r2SCAN+rVV10 predicts that TlLi2NaBr6 (R3) has a ΔH_f of -1.27 eV per atom.
r2SCAN meta-GGA gives Co3YGe2 (P6/mmm) a ΔH_f of -0.35 eV per atom.